compound; symmetry; system; lab value; theory; remark; result
NaPb4S5(010) surface; Immm, No. 71; -; -; r²SCAN+rVV10; -; workfunction 4.82 eV
Sb3Te2S2; C2/m; (40-1) surface; -; r²SCAN+rVV10; -; surface energy σ 0.23 J/m2
CsCl-type TiFe; -; -; -; r²SCAN, with independent particles; -; "Im(ñ) of the film at 248 nm 3.88; refractive index n of the film at 248 nm 1.36"
Sc3ZrN3; C2/m; (101) surface; -; r2SCAN; -; surface energy σ 1.75 J/m2
Mg2Ge3O8; C2/m; -; -; HSE06; -; theoretical band gap E_g 5.37 eV
Hf2ZrN2; R-3m, No. 166; -; -; r2SCAN; -; K_0 217 GPa
NaTaN2; I-42d; -; -; r2SCAN; -; formation energy from the elements -1.08 eV atom⁻¹
HfZr2; P6/mmm; (10-12) surface; -; r2SCAN; -; surface energy σ 2.08 J/m2
orthorhombic perovskite TbRhO3; -; -; -; r²SCAN+rVV10; 4f levels left out; theoretical band gap E_g 1.16 eV
Mg2SnSiP4; I-4, No. 82; -; -; a model fitted to full electron-phonon transport (PBEsol, on bands fitted to HSE06's, with spin-orbit coupling); -; optimal orientation-averaged n-type S²σ from a model fitted to full e-ph matrix elements 11 μW/(cm K²)
LaMg4Ag2(310) surface; P4_2/mnm, No. 136; -; -; r2SCAN; -; surface energy σ 0.92 J/m2
SrCu3Mn4O12; Im-3; -; -; r²SCAN+U+rVV10; -; K_0 224 GPa
CaLa2In3; P-3m1, No. 164; -; -; r2SCAN; -; "r2SCAN Fermi-surface spread of the superconducting gap Δ_k, including any spin-orbit correction 37 %; clean-limit λ_L (r2SCAN, SOC-corrected where applicable) 78 nm; intrinsic coherence length ξ_0 (r²SCAN, SOC-corrected where applicable) 351 nm; product λ⟨ω²⟩ of EPC constant and mean square phonon frequency 54.7 meV²; α²F-weighted log-average phonon energy from r2SCAN, including any correction for SOC 7.0 meV"
Y4P3; R-3m, No. 166; -; -; optB86b-vdW; -; "ρ 4.33 g/cc; formation energy ΔE_cp relative to the most competing phases 23 meV/atom; DOS at E_F 0.28 per eV per atom"
stannous selenide; Pnma, No. 62; -; thermal conductivity = 0.65 W/(m K) (polycrystal, 300 K, total), thermal conductivity = 1.9 W/(m K) (single crystal, along c, 300 K, total); r²SCAN+rVV10; -; "lattice thermal conductivity along the a axis at 300 K from the Boltzmann transport equation with r2SCAN 0.93 W/mK; lattice thermal conductivity along the c axis at 300 K (BTE, r2SCAN) 1.43 W/mK; thermal-conductivity-weighted median phonon mean free path at 300 K from r2SCAN BTE calculations 13.0 nm; average LTC at 300 K excluding isotope scattering, from r2SCAN Boltzmann transport calculations 1.79 W/mK; four-phonon scattering fraction for heat-carrying modes at 300 K from the Boltzmann transport equation with r2SCAN 16.0 %"
lithium strontium orthosilicate; P3_121, No. 152; -; -; HSE06; -; theoretical minimum direct energy gap 6.68 eV
CrP2O7; P2_1, No. 4; start: HSE06; -; G0W0@HSE06; -; "E_g (G0W0/HSE06) 2.87 eV; smallest direct QP gap between same-spin bands from one-shot GW on HSE06 2.93 eV; splitting between majority- and minority-spin conduction band edges in HSE06-based G0W0 1.53 eV; VBM spin splitting (G0W0, HSE06 starting point) 0.34 eV"
AgMgGaTe3(010) surface; Cc, No. 9; -; -; r2SCAN; -; surface energy σ 0.27 J/m2
Mn3PdS6; R-3, No. 148; -; -; r2SCAN; -; net magnetization 0.00 μB per atom
Ti2NbSb; P4/mmm, No. 123; -; -; PBEsol; -; "ρ_ph(300 K) along the most conductive axis 20.68 uOhm cm; ratio of the largest to the smallest principal resistivity 1.39; phonon-limited electrical resistivity at 77 K from the Ziman formula 2.95 uOhm cm; phonon-limited temperature coefficient of resistivity α (300 K) 0.380 % per K; electron momentum relaxation time at 300 K (Drude model) 12.6 fs; plasma frequency (PBEsol) 3.90 eV"
Sr2In2S5; P-3m1, No. 164; -; -; r²SCAN+rVV10; -; "ρ 3.88 g/cc; formation energy ΔE_cp relative to the most competing phases 96 meV/atom; cohesive energy 4.20 eV atom⁻¹"
InGaAsP; R3m; (01-18) surface; -; r2SCAN; -; surface energy σ 0.71 J/m2
rhombohedral ferric fluoride; -; -; formation enthalpy = -1042.3 kJ/mol (298 K); r²SCAN+U; -; formation energy from the elements -2.64 eV atom⁻¹
Sc2Fe3Ga; R-3m; -; -; r2SCAN; -; net magnetization 0.00 μB per atom